Relaxed structures from a DFT study of the aqueous equilibrium [La(H2O)9]³⁺ + C10H12N2O8⁴⁻ ⇌ [La(C10H12N2O8)(H2O)3]⁻ + 6 H2O; ligand, in any protonation state: ethylenediaminetetraacetate

They can include metastable forms and fragments. Learned potentials proposed many of the starting structures.

A dissolved species (10 C, 16 H, 1 La, 2 N and 10 O atoms, charge -1, singlet), relaxed in B3LYP-D4 in a continuum of water:
39
pbc="F F F"
La -0.889 -0.394 1.102
O -2.992 -0.189 -0.299
C -3.071 0.382 -1.436
O -4.139 0.655 -2.023
C -1.755 0.814 -2.093
N -0.596 0.027 -1.648
C -0.606 -1.3 -2.288
C 0.028 -2.43 -1.472
O 0.483 -3.416 -2.087
O -0.006 -2.322 -0.202
C 0.665 0.753 -1.915
C 1.845 0.242 -1.104
N 1.673 0.408 0.356
C 2.618 -0.445 1.091
C 2.211 -0.688 2.55
O 0.968 -0.614 2.825
O 3.105 -0.992 3.367
C 1.831 1.815 0.765
C 0.558 2.666 0.712
O -0.556 2.063 0.869
O 0.682 3.901 0.583
H -1.603 1.864 -1.798
H -1.869 0.799 -3.191
H -1.651 -1.617 -2.433
H -0.143 -1.261 -3.289
H 0.497 1.817 -1.707
H 0.928 0.681 -2.987
H 2.753 0.775 -1.444
H 2.014 -0.822 -1.309
H 2.639 -1.438 0.615
H 3.648 -0.047 1.057
H 2.627 2.31 0.182
H 2.144 1.848 1.82
O -2.513 0.578 2.997
O -1.967 -2.496 2.353
H -3.446 0.316 2.942
H -2.527 1.547 3.034
H -1.531 -3.347 2.187
H -2.06 -2.444 3.317

A dissolved species (10 C, 18 H, 1 La, 2 N and 11 O atoms, charge -1, singlet), relaxed in B3LYP-D4 in a continuum of water:
42
pbc="F F F"
La -0.141 1.155 0.68
O -0.649 0.135 2.968
C -0.395 -1.058 3.341
O -0.479 -1.47 4.516
C 0.101 -2.026 2.263
N -0.345 -1.664 0.912
C -1.77 -1.998 0.742
C -2.544 -1.117 -0.241
O -3.556 -1.594 -0.792
O -2.141 0.085 -0.389
C 0.494 -2.331 -0.105
C 0.389 -1.709 -1.486
N 0.856 -0.308 -1.541
C 2.325 -0.225 -1.463
C 2.911 -0.178 -0.049
O 2.184 0.327 0.87
O 4.082 -0.575 0.116
C 0.373 0.342 -2.765
C 0.443 1.87 -2.708
O 0.389 2.405 -1.551
O 0.495 2.503 -3.783
H -0.188 -3.058 2.533
H 1.2 -1.978 2.296
H -2.286 -1.857 1.704
H -1.899 -3.059 0.465
H 1.535 -2.306 0.243
H 0.219 -3.4 -0.187
H 0.969 -2.334 -2.191
H -0.652 -1.734 -1.835
H 2.655 0.717 -1.929
H 2.801 -1.043 -2.03
H -0.691 0.094 -2.899
H 0.907 -0.017 -3.664
O 1.298 3.486 0.809
O -2.167 2.893 -0.394
O -1.19 2.784 2.614
H 0.834 4.224 1.234
H 1.23 3.657 -0.148
H -2.632 2.089 -0.69
H -1.567 3.107 -1.13
H -2.081 3.107 2.41
H -1.316 2.059 3.253

A dissolved species (10 C, 14 H, 1 La, 2 N and 9 O atoms, charge -1, singlet), relaxed in B3LYP-D4 in a continuum of water:
36
pbc="F F F"
La 0.938 -0.354 1.399
O 0.232 -2.777 1.509
C -0.364 -3.417 0.58
O -0.555 -4.651 0.575
C -0.82 -2.61 -0.643
N -1.073 -1.194 -0.344
C -2.354 -1.041 0.37
C -2.417 0.117 1.369
O -1.316 0.493 1.899
O -3.535 0.587 1.659
C -1.037 -0.377 -1.577
C -0.867 1.111 -1.315
N 0.414 1.453 -0.658
C 1.544 1.374 -1.601
C 2.192 -0.006 -1.734
O 2.135 -0.777 -0.717
O 2.791 -0.279 -2.792
C 0.35 2.791 -0.051
C 1.421 3.022 1.023
O 1.872 1.992 1.626
O 1.752 4.198 1.279
H 0.006 -2.675 -1.369
H -1.697 -3.1 -1.102
H -3.197 -0.961 -0.338
H -2.534 -1.941 0.978
H -0.217 -0.747 -2.207
H -1.967 -0.52 -2.158
H -0.956 1.644 -2.28
H -1.684 1.48 -0.681
H 2.355 2.027 -1.242
H 1.255 1.743 -2.599
H -0.618 2.9 0.462
H 0.41 3.592 -0.808
O 2.521 -0.985 3.439
H 2.321 -1.797 3.932
H 2.699 -0.313 4.117

A dissolved species (10 C, 12 H, 1 La, 2 N and 8 O atoms, charge -1, singlet), relaxed in B3LYP-D4 in a continuum of water:
33
pbc="F F F"
La -0.36 0.642 2.011
O -2.707 1.446 1.568
C -3.395 1.174 0.528
O -4.613 1.409 0.399
C -2.672 0.45 -0.614
N -1.219 0.683 -0.621
C -0.924 2.033 -1.139
C 0.344 2.685 -0.584
O 0.718 2.324 0.585
O 0.905 3.565 -1.262
C -0.526 -0.362 -1.407
C 0.965 -0.443 -1.124
N 1.279 -0.797 0.278
C 2.67 -0.449 0.605
C 2.924 -0.323 2.111
O 1.923 -0.018 2.842
O 4.09 -0.474 2.528
C 1.033 -2.226 0.545
C -0.396 -2.577 0.965
O -1.065 -1.665 1.562
O -0.807 -3.735 0.764
H -3.137 0.722 -1.578
H -2.856 -0.623 -0.455
H -1.738 2.714 -0.846
H -0.888 2.035 -2.242
H -0.664 -0.179 -2.488
H -1.007 -1.325 -1.19
H 1.407 -1.186 -1.814
H 1.448 0.516 -1.349
H 3.388 -1.164 0.166
H 2.893 0.541 0.179
H 1.659 -2.544 1.393
H 1.327 -2.848 -0.319

A dissolved species (10 C, 16 H, 1 La, 2 N and 10 O atoms, charge -1, singlet), relaxed in B3LYP-D4 in a continuum of water:
39
pbc="F F F"
La 0.485 1.377 0.161
O 3.395 -2.183 -0.085
C 2.477 -1.389 0.205
O 2.31 -0.247 -0.339
C 1.528 -1.769 1.345
N 0.187 -1.16 1.29
C -0.339 -0.969 2.649
C 0.306 0.21 3.386
O 0.29 0.203 4.635
O 0.775 1.154 2.67
C -0.746 -1.969 0.474
C -0.512 -1.844 -1.023
N -0.736 -0.478 -1.541
C -0.117 -0.31 -2.863
C 0.102 1.159 -3.245
O 0.249 1.991 -2.29
O 0.174 1.447 -4.458
C -2.171 -0.147 -1.602
C -2.766 0.462 -0.329
O -1.979 1.118 0.429
O -3.993 0.338 -0.138
H 2.039 -1.423 2.257
H 1.461 -2.868 1.416
H -1.412 -0.733 2.582
H -0.245 -1.884 3.261
H -0.663 -3.038 0.749
H -1.77 -1.663 0.724
H 0.515 -2.14 -1.274
H -1.18 -2.562 -1.536
H -0.693 -0.817 -3.657
H 0.884 -0.77 -2.844
H -2.328 0.622 -2.375
H -2.768 -1.026 -1.903
O 2.628 2.977 0.113
O -0.306 3.823 0.92
H 3.416 2.581 -0.292
H 2.525 3.836 -0.327
H 0.206 4.239 1.631
H -1.227 3.851 1.225

A dissolved species (10 C, 14 H, 1 La, 2 N and 9 O atoms, charge -1, singlet), relaxed in B3LYP-D4 in a continuum of water:
36
pbc="F F F"
La 0.942 0.58 1.332
O -0.13 2.418 0.085
C -0.196 2.557 -1.183
O -0.789 3.489 -1.76
C 0.577 1.55 -2.039
N 0.771 0.22 -1.435
C 2.05 -0.358 -1.869
C 3.265 0.266 -1.171
O 3.072 0.783 -0.02
O 4.374 0.189 -1.739
C -0.351 -0.691 -1.751
C -1.623 -0.377 -0.979
N -1.481 -0.536 0.485
C -2.554 0.173 1.195
C -2.218 0.47 2.662
O -0.982 0.561 2.968
O -3.163 0.652 3.457
C -1.454 -1.956 0.878
C -0.075 -2.619 0.858
O 0.939 -1.864 1.051
O -0.015 -3.856 0.719
H 0.102 1.47 -3.032
H 1.561 2.019 -2.195
H 2.064 -1.426 -1.601
H 2.183 -0.296 -2.964
H -0.025 -1.718 -1.544
H -0.585 -0.649 -2.831
H -1.942 0.654 -1.179
H -2.428 -1.033 -1.359
H -2.704 1.154 0.718
H -3.516 -0.367 1.14
H -1.788 -2.043 1.924
H -2.157 -2.55 0.269
O 2.526 1.216 3.37
H 2.279 0.908 4.256
H 3.471 1.01 3.283

A dissolved species (10 C, 12 H, 1 La, 2 N and 8 O atoms, charge -1, singlet), relaxed in B3LYP-D4 in a continuum of water:
33
pbc="F F F"
La 1.527 -1.476 -0.26
O 1.376 -0.62 2.033
C 1.278 0.602 2.397
O 1.182 0.979 3.579
C 1.365 1.662 1.297
N 0.922 1.223 -0.04
C 1.688 1.922 -1.084
C 3.115 1.384 -1.247
O 3.315 0.168 -0.915
O 3.978 2.14 -1.735
C -0.531 1.433 -0.227
C -1.387 0.43 0.529
N -1.189 -0.966 0.081
C -1.681 -1.915 1.09
C -1.101 -3.326 0.926
O 0.036 -3.421 0.354
O -1.742 -4.285 1.4
C -1.842 -1.216 -1.217
C -0.993 -0.894 -2.448
O 0.276 -0.971 -2.313
O -1.573 -0.638 -3.52
H 2.432 1.928 1.251
H 0.824 2.57 1.615
H 1.192 1.759 -2.053
H 1.719 3.012 -0.912
H -0.745 1.384 -1.302
H -0.815 2.449 0.104
H -1.167 0.477 1.603
H -2.447 0.722 0.413
H -2.784 -1.968 1.104
H -1.358 -1.57 2.085
H -2.063 -2.291 -1.306
H -2.808 -0.686 -1.285

A dissolved species (10 C, 16 H, 1 La, 2 N and 10 O atoms, charge -1, singlet), relaxed in B3LYP-D4 in a continuum of water:
39
pbc="F F F"
La 1.327 -0.517 -0.365
O 2.022 1.556 -1.649
C 1.238 2.493 -2.013
O 1.545 3.416 -2.796
C -0.205 2.435 -1.496
N -0.342 1.71 -0.225
C 0.146 2.54 0.891
C 0.726 1.771 2.082
O 1.255 0.634 1.842
O 0.708 2.32 3.203
C -1.743 1.283 -0.018
C -1.901 0.182 1.019
N -1.22 -1.079 0.651
C -1.034 -1.935 1.831
C 0.051 -3.002 1.641
O 0.974 -2.749 0.798
O -0.002 -4.027 2.353
C -1.954 -1.808 -0.398
C -1.618 -1.411 -1.839
O -0.447 -0.955 -2.062
O -2.479 -1.612 -2.719
H -0.779 1.901 -2.269
H -0.616 3.458 -1.435
H -0.641 3.229 1.245
H 0.979 3.165 0.532
H -2.362 2.144 0.298
H -2.143 0.952 -0.984
H -2.982 0.003 1.169
H -1.504 0.512 1.987
H -0.697 -1.308 2.671
H -1.976 -2.419 2.144
H -1.694 -2.876 -0.338
H -3.045 -1.737 -0.242
O 2.644 -1.913 -2.236
O 3.857 -0.707 0.499
H 4.557 -0.604 -0.164
H 3.204 -2.64 -1.919
H 2.062 -2.317 -2.9
H 4.089 -0.088 1.209

A dissolved species with 12 outer waters (10 C, 42 H, 1 La, 2 N and 23 O atoms, charge -1, singlet), relaxed in B3LYP-D4 in a continuum of water:
78
pbc="F F F"
La -0.356 0.455 -0.124
O -0.484 -0.697 2.15
C -0.27 -1.918 2.424
O -0.272 -2.386 3.588
C 0.071 -2.858 1.272
N -0.436 -2.407 -0.03
C -1.872 -2.704 -0.139
C -2.629 -1.848 -1.152
O -3.696 -2.312 -1.626
O -2.174 -0.695 -1.414
C 0.337 -3.027 -1.132
C 0.374 -2.213 -2.418
N 0.993 -0.887 -2.23
C 2.429 -1.002 -1.928
C 2.785 -0.982 -0.447
O 1.984 -0.408 0.351
O 3.88 -1.49 -0.099
C 0.775 -0.02 -3.39
C 1.041 1.451 -3.068
O 1.061 1.781 -1.841
O 1.164 2.254 -4.023
H -0.27 -3.878 1.521
H 1.17 -2.885 1.237
H -2.356 -2.489 0.828
H -2.047 -3.773 -0.355
H 1.363 -3.187 -0.776
H -0.067 -4.029 -1.366
H 0.938 -2.799 -3.169
H -0.635 -2.065 -2.82
H 2.967 -0.141 -2.354
H 2.864 -1.9 -2.395
H -0.282 -0.085 -3.693
H 1.381 -0.319 -4.265
O 0.324 2.59 1.353
O -1.783 2.427 -1.353
O -2.681 1.037 1.134
H -0.458 3.187 1.315
H 1.06 3.052 0.873
H -2.741 2.215 -1.42
H -1.529 2.941 -2.154
H -3.399 1.149 0.472
H -3.034 0.442 1.84
O 4.195 -2.084 2.592
H 4.117 -1.925 1.623
H 3.781 -1.278 2.958
O -0.968 3.936 -3.523
H -0.123 3.48 -3.748
H -0.705 4.813 -3.204
O -3.634 -0.603 3.105
H -3.015 -0.637 3.878
H -4.482 -0.312 3.472
O 0.445 1.296 3.789
H 0.026 0.506 3.373
H 0.433 1.934 3.042
O -5.359 -0.386 -2.499
H -4.727 -1.116 -2.247
H -5.195 -0.224 -3.441
O 2.342 3.56 -0.181
H 2.011 2.97 -0.896
H 3.088 3.079 0.249
O 5.581 -2.673 -1.888
H 6.388 -2.836 -1.378
H 4.962 -2.243 -1.247
O -1.799 -0.786 5.154
H -1.162 -1.35 4.639
H -1.354 0.073 5.229
O 2.913 0.44 2.753
H 2.537 0.082 1.908
H 2.127 0.759 3.251
O 4.327 2.234 1.226
H 4.843 2.847 1.77
H 3.848 1.654 1.869
O -2.142 3.804 1.066
H -2.032 3.59 0.114
H -2.479 2.948 1.403
O -4.397 1.641 -0.977
H -5.098 2.299 -0.859
H -4.783 0.928 -1.551

A dissolved species with 12 outer waters (10 C, 42 H, 1 La, 2 N and 23 O atoms, charge -1, singlet), relaxed in B3LYP-D4 in a continuum of water:
78
pbc="F F F"
La -0.308 0.416 0.316
O -0.045 -0.552 2.628
C 0.578 -1.607 2.947
O 1.111 -1.793 4.068
C 0.735 -2.698 1.887
N -0.071 -2.47 0.681
C -1.459 -2.905 0.896
C -2.475 -2.213 -0.009
O -3.489 -2.86 -0.387
O -2.279 -0.999 -0.297
C 0.524 -3.127 -0.504
C 0.239 -2.42 -1.822
N 0.782 -1.05 -1.857
C 2.253 -1.045 -1.786
C 2.856 -0.771 -0.411
O 2.151 -0.169 0.453
O 4.053 -1.114 -0.229
C 0.317 -0.313 -3.039
C 0.546 1.193 -2.878
O 0.65 1.625 -1.693
O 0.592 1.92 -3.901
H 0.531 -3.681 2.351
H 1.799 -2.695 1.613
H -1.763 -2.638 1.92
H -1.555 -4.001 0.801
H 1.61 -3.183 -0.354
H 0.172 -4.171 -0.587
H 0.676 -3.032 -2.635
H -0.84 -2.363 -2.014
H 2.652 -0.243 -2.425
H 2.674 -1.984 -2.182
H -0.769 -0.461 -3.148
H 0.791 -0.668 -3.972
O 0.441 2.904 0.971
O -2.242 1.922 -0.852
O -2.143 1.2 2.253
H 0.256 3.03 1.929
H -0.141 3.522 0.473
H -2.58 1.55 -1.706
H -1.862 2.813 -1.035
H -2.995 1.564 1.905
H -2.368 0.392 2.739
O 1.622 0.894 4.831
H 1.36 -0.038 4.648
H 0.884 1.442 4.488
O -0.277 2.647 3.634
H -0.648 3.357 4.178
H -1.053 2.163 3.257
O -4.286 2.154 0.898
H -3.621 2.148 0.161
H -4.505 3.087 1.04
O 5.291 -0.528 2.18
H 4.884 -0.784 1.319
H 4.67 0.162 2.499
O 5.537 -2.382 -2.146
H 6.436 -2.377 -1.787
H 4.991 -1.921 -1.462
O 3.214 1.328 2.564
H 2.669 1.159 3.367
H 2.793 0.803 1.847
O 1.055 4.463 -2.714
H 1.708 4.247 -2.009
H 0.907 3.604 -3.177
O 2.69 3.747 -0.503
H 3.146 4.465 -0.041
H 1.989 3.448 0.119
O -4.856 -1.394 -2.256
H -4.392 -1.915 -1.549
H -5.668 -1.073 -1.836
O -3.259 0.709 -3.065
H -3.847 -0.032 -2.769
H -3.816 1.264 -3.629
O -3.904 -5.492 0.24
H -4.804 -5.671 -0.071
H -3.747 -4.541 0.021
O -0.998 4.357 -0.916
H -1.47 5.2 -0.851
H -0.302 4.479 -1.616

A dissolved species with 12 outer waters (10 C, 38 H, 1 La, 2 N and 21 O atoms, charge -1, singlet), relaxed in B3LYP-D4 in a continuum of water:
72
pbc="F F F"
La -0.08 -0.13 0.455
O -0.561 -2.61 0.263
C -0.953 -3.216 -0.789
O -0.905 -4.454 -0.954
C -1.448 -2.358 -1.95
N -1.844 -0.997 -1.556
C -3.179 -1.017 -0.932
C -3.442 0.106 0.068
O -2.426 0.599 0.666
O -4.622 0.44 0.294
C -1.803 -0.09 -2.727
C -1.674 1.383 -2.371
N -0.415 1.701 -1.664
C 0.751 1.591 -2.559
C 1.402 0.212 -2.6
O 1.343 -0.494 -1.544
O 2.01 -0.138 -3.639
C -0.477 3.037 -1.057
C 0.539 3.232 0.068
O 0.97 2.179 0.647
O 0.852 4.399 0.386
H -0.597 -2.292 -2.644
H -2.257 -2.89 -2.481
H -3.977 -1.025 -1.694
H -3.286 -1.943 -0.346
H -0.961 -0.393 -3.362
H -2.713 -0.219 -3.341
H -1.745 1.966 -3.308
H -2.51 1.703 -1.737
H 1.547 2.261 -2.202
H 0.498 1.914 -3.583
H -1.466 3.169 -0.592
H -0.359 3.842 -1.804
O -0.289 -0.701 2.986
H 0.491 -1.215 3.306
H -0.326 0.119 3.536
O -4.991 2.153 2.471
H -4.074 2.461 2.628
H -4.889 1.547 1.7
O 2.032 2.328 3.108
H 2.309 3.271 3.152
H 1.671 2.262 2.185
O 1.963 -2.15 3.566
H 1.923 -2.809 2.823
H 2.055 -2.665 4.381
O -2.205 2.751 2.402
H -2.269 2.005 1.764
H -1.59 2.431 3.097
O 1.86 1.216 -6.021
H 1.898 0.74 -5.156
H 1.785 0.514 -6.684
O 0.621 -6.1 0.616
H 0.011 -5.522 0.088
H 0.056 -6.52 1.282
O 3.047 -2.594 -0.91
H 2.632 -3.026 -0.131
H 2.461 -1.829 -1.11
O 2.455 5.012 2.52
H 1.965 5.663 3.044
H 1.865 4.805 1.749
O 1.705 -3.642 1.338
H 0.856 -3.249 1.013
H 1.525 -4.606 1.258
O 2.484 -2.912 -3.694
H 2.697 -3.056 -2.75
H 2.326 -1.942 -3.731
O -0.335 1.735 4.237
H -0.363 1.855 5.198
H 0.568 2.031 3.942
O 3.671 0.038 3.038
H 3.071 -0.71 3.242
H 3.117 0.845 3.107

A dissolved species with 12 outer waters (10 C, 38 H, 1 La, 2 N and 21 O atoms, charge -1, singlet), relaxed in B3LYP-D4 in a continuum of water:
72
pbc="F F F"
La 0.234 0.159 0.734
O -0.187 -2.356 0.61
C -0.652 -2.993 -0.386
O -0.639 -4.243 -0.493
C -1.193 -2.184 -1.56
N -1.578 -0.812 -1.207
C -2.898 -0.806 -0.551
C -3.141 0.373 0.39
O -2.122 0.849 0.993
O -4.313 0.765 0.563
C -1.568 0.045 -2.415
C -1.482 1.532 -2.12
N -0.236 1.921 -1.423
C 0.931 1.839 -2.32
C 1.609 0.473 -2.364
O 1.616 -0.208 -1.288
O 2.169 0.107 -3.423
C -0.361 3.274 -0.867
C 0.624 3.557 0.266
O 1.069 2.553 0.914
O 0.894 4.75 0.521
H -0.366 -2.147 -2.286
H -2.019 -2.738 -2.04
H -3.713 -0.862 -1.292
H -2.981 -1.698 0.09
H -0.721 -0.263 -3.041
H -2.477 -0.135 -3.018
H -1.568 2.076 -3.079
H -2.33 1.853 -1.502
H 1.714 2.524 -1.956
H 0.672 2.162 -3.342
H -1.362 3.383 -0.422
H -0.263 4.054 -1.641
O 0.455 -0.362 3.256
H 1.119 -1.031 3.557
H 0.547 0.412 3.867
O 0.956 -5.92 0.964
H 0.318 -5.336 0.481
H 0.447 -6.299 1.696
O -1.764 -5.568 -2.621
H -1.358 -5.082 -1.863
H -1.55 -6.498 -2.46
O 1.579 1.212 -5.868
H 1.795 0.832 -4.982
H 1.792 0.506 -6.495
O 2.57 2.953 3.157
H 2.587 3.935 3.182
H 2.071 2.775 2.321
O 2.31 5.686 2.648
H 1.676 6.155 3.21
H 1.775 5.354 1.879
O 2.114 -3.461 1.552
H 1.257 -3.043 1.289
H 1.908 -4.42 1.476
O 0.747 1.853 4.821
H 1.45 2.313 4.288
H 1.16 1.663 5.677
O 3.266 -2.398 -0.799
H 2.912 -2.828 0.01
H 2.696 -1.608 -0.935
O 2.322 -2.236 3.963
H 2.294 -2.787 3.139
H 2.017 -2.821 4.672
O 2.511 -2.688 -3.525
H 2.783 -2.841 -2.597
H 2.398 -1.711 -3.553
O -4.978 2.894 2.151
H -4.737 2.099 1.609
H -5.41 2.536 2.941
O -2.178 3.24 2.436
H -2.066 2.406 1.929
H -3.154 3.313 2.477
